Within r2SCAN+rVV10, a polar o-phase (Pca21) ZrO2 (001) film with 6 layers of metal ions and vacuum on both sides (polar axis c, 1×2 cell, with 3 × (OH⁻ added on the positive face and H⁺ added on the negative face) per 53 Å² cell) (remark: not checked against measurements) is found to have an interlayer separation Δz between cation planes 1 and 2 (plane 1 at the positive polar surface) of 2.545 Å, an interlayer separation Δz between cation planes 2 and 3 (plane 1 at the positive polar surface) of 2.548 Å, an interlayer separation Δz between cation planes 3 and 4 (plane 1 at the positive polar surface) of 2.543 Å, an interlayer separation Δz between cation planes 4 and 5 (plane 1 at the positive polar surface) of 2.552 Å and an interlayer separation Δz between cation planes 5 and 6 (plane 1 at the positive polar surface) of 2.545 Å.
The reaction Ru(EtCp)2 → C14H17Ru* + H* (by C-H scission; Ru(EtCp)2 = bis(ethylcyclopentadienyl)ruthenium) at a full inhibitor layer of trimethoxy(propyl)silane (bound by Si(nPr)(OMe)3 → SiC6H15O3* + ½ H2; 1.9 per nm²) on bare Ru(0001) (1.57 nm² cell) was studied in optB88-vdW//r2SCAN+rVV10 (remark: not checked against measurements; an unconfirmed saddle), where its energy of the transition state with respect to the separated reactants equals 1.27 eV, its Ea from the adsorbed state equals 2.35 eV and its transition-state destabilization by the inhibitor (positive if raised), inhibited minus uninhibited surface at their respective best sites equals 2.94 eV.
the gas-phase reaction BMe2(StBu) → BMe2(SH) + Me2C=CH2 was studied in ωB97M(2)//PBE0-D3(BJ) (remark: not checked against measurements), where its ΔrH(298 K) equals 71.7 kJ mol⁻¹.
Within r²SCAN, copper substituting for aluminum (Cu(Al)) in rhombohedral lanthanum aluminate in R-3c, no. 167 (in its lowest form at each charge) (remark: rough, as the host's stress is far from linear; not checked against measurements) is found to have a lowest principal value of the force dipole tensor at defect charge q = -2, Fermi level at the top of the valence band (positive when it dilates the crystal) of 16.3 eV, an intermediate principal value of the elastic dipole tensor (positive = expansive) for charge state -2, Fermi level at the VBM of 18.2 eV and a largest eigenvalue of the defect force-dipole tensor at charge -2, with the Fermi level at the valence band edge (positive when the defect expands the lattice) of 18.2 eV.
the gas-phase reaction SiH3(NEtMe) → SiH3 + NEtMe was studied in PBE0-D3(BJ) (remark: not checked against measurements), where its ΔH_diss(298 K) of the bond equals 351.4 kJ mol⁻¹ and its reaction entropy change at 298 K, 1 bar equals 170 J/(mol K).
Within transition-state theory on rev-vdW-DF2//r2SCAN+rVV10, the reaction [C12H28NSi]* + Hf(NMe2)4 → NMe2* + [C12H28NSi]Hf(NMe2)3* (Hf(NMe2)4 = tetrakis(dimethylamido)hafnium) at a full inhibitor layer of (dimethylamino)dimethyl(octyl)silane (bound by SiMe2(nOct)(NMe2) → SiC12H28N* + ½ H2; 1.3 per nm²) on bare Cu(111) (1.48 nm² cell, gas at 10 Pa) (remark: not checked against measurements; an unconfirmed saddle; with estimated vibrations) is found to have a log10 of the surface reaction rate constant relative to the adsorbed state, k in s⁻¹, T = 250 °C of -9.1.
the reaction Co(iPr-dad)2(g) + SiHCl3(g) → CoSi(s) + 2 CH3CN(g) + C2H4(g) + 5 C2H2(g) + 2 H2(g) + 3 HCl(g) + 2 NH3(g) (iPr-dad: 1,4-diisopropyl-1,4-diazabutadiene) was studied in RPBE//rev-vdW-DF2 (remark: this method missed its lab check, putting depositions too far uphill), where its electronic energy of reaction equals 13.50 eV, its Gibbs reaction energy at 200 °C, all gases at 1 bar each equals 2.42 eV, its Gibbs reaction energy at 300 °C, all gases at 1 bar each equals 0.42 eV and its Gibbs reaction energy at 400 °C, all gases at 1 bar each equals -1.59 eV.
One N2 molecule in hydrogenated amorphous carbon (a-C:H) with 36% H (modelled as C96H54) (at one cell's bottleneck, in a ring of 21 C atoms, centred 1.34 Å from the nearest atom of the undisturbed glass, closest contact N to H 2.03 Å) was studied in transition-state theory on r2SCAN+rVV10 (remark: not checked against measurements; the glass is a bond-switching model; for the intact gas, which may also react with the glass; uncertain by an order of magnitude or more; a real film may be far more permeable), where its log10(P in mol/m/s/Pa) for the given cell, dilute-gas regime, 25 °C equals -39.3, its log10(P in mol/m/s/Pa) for the given cell, dilute-gas regime, 200 °C equals -30.4 and its log10(P in mol/m/s/Pa) for the given cell, dilute-gas regime, 400 °C equals -25.8.
A Zn atom (bonded to 4 O; 2.80 Å from the defect) at an O vacancy (charge +2; the missing O was bonded to 1 In, 1 Ga and 2 Zn; nearest metals In at 2.2 Å, Zn at 2.6 Å, Zn at 2.8 Å, Ga at 2.9 Å and Zn at 3.0 Å) in amorphous In-Ga-Zn-O (In:Ga:Zn = 5:1:6) was studied in r²SCAN (remark: such values missed their lab check; a learned potential made the glass; the structure isn't a minimum in HSE06), where its ⁶⁷Zn quadrupolar coupling constant C_Q equals 29.9 MHz and its EFG asymmetry parameter η equals 0.66.
HfSiSe (hafnium silicon selenide) in P4/nmm, no. 129 (r2SCAN structure) was studied in HSE06 + Boltzmann transport with a constant relaxation time (remark: the same calculation in r2SCAN missed its lab check on Hall coefficients for a constant mean free path; so anisotropic that a polycrystal's value can lie far from the mean), where its ordinary RH at 295 K (H ∥ a, low-field limit, negative if electron-like) equals -13.6 ×10⁻¹⁰ m³/C, its initial slope dρ_H/dB of the ordinary Hall resistivity at 295 K for B ∥ c (negative if electron-like) equals 3.21 ×10⁻¹⁰ m³/C and its orientationally averaged weak-field ordinary Hall coefficient at 295 K equals -7.97 ×10⁻¹⁰ m³/C.
An O atom (bonded to 2 In, 1 Ga and 1 Zn; 3.71 Å from the defect) at interstitial H (charge +1; as a hydroxyl; nearest metals In at 2.6 Å, In at 2.6 Å, In at 2.9 Å, Ga at 3.1 Å and In at 3.1 Å) in amorphous InGaZnO4 of low density (5.24 g/cm³) was studied in r²SCAN (remark: not checked against measurements; a learned potential made the glass; without the cell's charged background, about 0.2 eV higher per unit of positive charge; with the core hole its sign may differ), where its initial-state O 1s core-level shift (CLS) from the mean O binding energy in the defect-free film equals -0.18 eV and its O 1s binding energy shift without final-state effects, relative to the same atom in the absence of the defect equals 0.08 eV.
Within GGA-PBEsol, HfO2 with the monoclinic P21/c structure and dual cation substitution by La (12.5%) and Nb (12.5%) (stress-free, one quasi-random Hf24La4Nb4O64 cell) (remark: not checked against measurements) is found to have a shortest edge length of the pseudo-cubic unit cell of 5.157 Å, an intermediate axis length of the pseudocubic unit cell of 5.246 Å and a largest of the three pseudocubic cell lengths of 5.315 Å.
C2H6 adsorbed on the Ir (111) facet was studied in rev-vdW-DF2 (remark: this method missed its lab check on binding energies), where its Gibbs free energy change on adsorption (harmonic) at 200 °C and 10 Pa equals 0.70 eV, its Gibbs free energy change on adsorption (harmonic) at 300 °C and 10 Pa equals 0.89 eV and its Gibbs free energy change on adsorption (harmonic) at 400 °C and 10 Pa equals 1.08 eV.
monoclinic (P21/c) ZrO2 with Y on 6.25% of the cation sites, Si on 3.12% of the cation sites and compensating vacancies on 1.56% of the O sites (stress-free, one quasi-random Zr29Y2SiO63 cell) was studied in r2SCAN+rVV10 (remark: not checked against measurements), where its ε∞ (mean) equals 4.71.
Within transition-state theory on rev-vdW-DF2//r2SCAN+rVV10, MoO2Br2 adsorbed on a full inhibitor layer of acetic acid (bound by AcOH + NH2* → C2H3O2* + NH3; 4.3 per nm²), less one molecule per cell, on amorphous Si3N4 surface with 4.3 NH2 nm⁻² and 4.3 NH nm⁻² (1.16 nm² cell, gas at 10 Pa) (remark: not checked against measurements; one patch of a glass that a learned potential made; the slab has a lower form; with estimated vibrations) is found to have a log10 θ_mol,eq (fractional, non-reactive) at 400 °C of -5.8.
Within scalar-relativistic MP2, the He + Cr system (two neutral atoms in free space) (lowest electronic state found, relative to the separate atoms) (remark: not checked against measurements) is found to have an interatomic potential energy U(r) at r = 2.2 Å of 0.297 eV, an interatomic potential energy U(r) at r = 2.4 Å of 0.202 eV, an interatomic potential energy U(r) at r = 2.6 Å of 0.134 eV and an interatomic potential energy U(r) at r = 2.8 Å of 0.087 eV.
The reaction O-H* + HBpin → O-B(pin)* + H2 (HBpin = pinacolborane) on amorphous Al2O3 with 7.2 OH per nm² (1.11 nm² cell) was studied in ωB97M-V//r2SCAN+rVV10 (remark: r2SCAN+rVV10 missed its lab check on barriers; a higher saddle may lie on the way; one patch of a glass that a learned potential made; other bonds change too; the slab has a lower form), where its energy of the transition state with respect to the separated reactants equals -0.30 eV.
An O atom (bonded to 1 Ga and 2 Zn; to 1 In, 1 Ga and 2 Zn without the defect; 3.12 Å from the defect) at an O vacancy holding one H (charge +1; as H on metal; the missing O was bonded to 4 Zn; nearest metals Zn at 2.1 Å, Zn at 2.3 Å, Zn at 2.4 Å, Zn at 2.6 Å and Zn at 3.3 Å) in amorphous In-Ga-Zn-O (In:Ga:Zn = 1:1:4) was studied in HSE06 on r2SCAN geometries (remark: such values missed their lab check; a learned potential made the glass; includes a lasting rearrangement of the glass), where its ¹⁷O NMR quadrupolar coupling parameter C_Q equals 4.38 MHz.
The reaction O-H* + SiHCl3 → O-SiHCl2* + HCl on SiOCH, modeled as methylated amorphous SiO2 with 2.8 Si-CH3 and 1.4 OH per nm² (1.45 nm² cell) was studied in ωB97M-V//r2SCAN+rVV10 (remark: r2SCAN+rVV10 missed its lab check on barriers; a higher saddle may lie on the way; one patch of a glass that a learned potential made; the slab may have a lower form), where its Ea from the adsorbed state equals 0.97 eV and its energy of the transition state with respect to the separated reactants equals 0.43 eV.
Aluminum substituting for tin (Al(Sn)) in rutile tin dioxide (charge +1, spin 1, about C1 symmetry, nucleus: Sn with 6 O at 2.03 to 2.23 Å, 2.23 Å from the atom with the most spin) was studied in HSE (remark: the isotropic part lacks core polarization), where its ¹¹⁹Sn isotropic hyperfine parameter equals 50.4 MHz and its anisotropic part (A∥ − a)/2 of the ¹¹⁹Sn hyperfine interaction equals 2.86 MHz.
An O vacancy holding two H (charge +1; as H2; the missing O was bonded to 2 In, 1 Ga and 1 Zn; nearest metals Ga at 2.0 Å, Zn at 2.6 Å, In at 2.8 Å, In at 3.1 Å and In at 3.6 Å) in amorphous In-Ga-Zn-O (In:Ga:Zn = 3:2:1) was studied in r²SCAN (remark: not checked against measurements; a learned potential made the glass; it may ionize in a larger cell; this form is never the stable one in HSE06), where its overall ESR hyperfine broadening from In, Ga and H nuclei (standard deviation σ) equals 120.0 mT, its overall ESR hyperfine broadening from In, Ga and H nuclei (standard deviation σ, single dominant nucleus excluded) equals 52.4 mT and its spin participation ratio (as a fraction of a cell of about 170 atoms) equals 0.025.
Within optB88-vdW//rev-vdW-DF2, γ-titanium monohydride in P4_2/mmc, no. 131 (remark: not checked against measurements) is found to have a formation energy from the elements of -0.39 eV/atom.
A vacancy of Zr in HfZrO4 in Pc (net spin 0 μB at charge 0 and 1 μB at charge -1) was studied in HSE (remark: the same atoms are lower as another defect; a lower electronic state was found; from an extrapolated curve; such values missed their lab check), where its E_rel (q = -1, from the q = 0 geometry) equals 4.52 eV.
an isolated pair of neutral Li and Ga atoms (lowest electronic state found, classical scattering by the repulsive part of the potential, by centre-of-mass energy) was studied in scalar-relativistic r2SCAN (remark: not checked against measurements), where its diffusion cross section at 100 eV equals 1.62 Å², its diffusion cross section at 300 eV equals 0.821 Å², its diffusion cross section at 1000 eV equals 0.324 Å² and its diffusion cross section at 3000 eV equals 0.124 Å².